Simulation summary

Q: What does r²SCAN give for Hf2 Mg1 Pt4 Zn1 (#166) (-1.2% [0001] uniaxial strain)?
A: The mean transverse strain is 0.408 %.

Task: estimate the r2SCAN+D3(BJ) result for Pt2 S2 Se4 Sn1 (#156) (-1.2% [1-100] uniaxial strain).
Answer: mean transverse strain 0.524 %

Task: estimate the r²SCAN result for Cu2 Nb1 O6 V1 (#146) (-4.5% [0001] uniaxial strain).
Answer: mean transverse strain 1.037 %

Task: estimate the r2SCAN+D3(BJ) result for Sb4Te3 (R-3m) (+1.2% uniaxial strain along [0001]).
Answer: mean transverse strain -0.260 %

Task: estimate the r²SCAN result for Rh6 Sb1 Ta1 (#123) (-2.4% [110] uniaxial strain).
Answer: mean transverse strain 0.647 %

Q: What does HSE06 give for PtHgF6 (R-3) (-0.8% uniaxial strain along [0001])?
A: The mean transverse strain is 0.422 %.

Task: estimate the r²SCAN result for Ag2FeCuP2O8 (P-4) (+1.5% uniaxial strain along [001]).
Answer: mean transverse strain -0.343 %

Q: What does GGA-PBEsol give for B2 Ir3 U1 (#191) (+1.5% [0001] uniaxial strain)?
A: The mean transverse strain is -0.495 %.

Task: estimate the GGA-PBEsol result for Ba2 O6 Sc1 Ta1 (#123) (-0.5% [001] uniaxial strain).
Answer: mean transverse strain 0.097 %

Task: estimate the HSE06 result for As1 B2 P1 (#122) (+0.8% [001] uniaxial strain).
Answer: mean transverse strain -0.146 %

Task: estimate the HSE06 result for Al1 As1 Hf2 Ni2 (#122) (+1% [001] uniaxial strain).
Answer: mean transverse strain -0.252 %

Task: estimate the r²SCAN result for Nb2WSi3C6 (P3m1) (+2% uniaxial strain along [1-100]).
Answer: mean transverse strain -0.475 %

Q: What does r²SCAN give for Cd3 S1 Se2 (#156) (+2.4% [0001] uniaxial strain)?
A: The mean transverse strain is -0.758 %.

Task: estimate the r²SCAN result for Ru1 Si1 Zr1 (#189) (+4.5% [11-20] uniaxial strain).
Answer: mean transverse strain -1.218 %

Task: estimate the r2SCAN+D3(BJ) result for 6R-tantalum diselenide (#160) (+0.5% [11-20] uniaxial strain).
Answer: mean transverse strain -0.105 %

Q: What does r²SCAN give for rhombohedral Lu6MoO12 (R-3) (-2% uniaxial strain along [0001])?
A: The mean transverse strain is 0.519 %.

Q: What does r2SCAN+D3(BJ) give for Pt3SSe5 (P31m) (+1.5% uniaxial strain along [11-20])?
A: The mean transverse strain is -0.806 %.

Q: What does HSE06 give for Mg3 S2 Te1 (#164) (-1% [11-20] uniaxial strain)?
A: The mean transverse strain is 0.239 %.

Task: estimate the HSE06 result for Co1 O6 Pb2 Te1 (#148) (+3.6% [0001] uniaxial strain).
Answer: mean transverse strain -1.082 %

Q: What does r²SCAN give for Br5 Cs1 Sn2 (#140) (+3% [110] uniaxial strain)?
A: The mean transverse strain is -0.653 %.

Q: What does HSE06 give for K1 Rh1 Se2 (#166) (+2% [0001] uniaxial strain)?
A: The mean transverse strain is -0.376 %.

Q: What does r2SCAN+D3(BJ) give for Al1 Ga7 Se6 Te2 (#156) (-2% [1-100] uniaxial strain)?
A: The mean transverse strain is 0.465 %.

Task: estimate the r²SCAN result for Au1 Cu3 Sn6 (#166) (-2% [0001] uniaxial strain).
Answer: mean transverse strain 0.732 %

Task: estimate the r²SCAN result for Co2 Nb3 Ni1 Si3 (#156) (+1% [0001] uniaxial strain).
Answer: mean transverse strain -0.308 %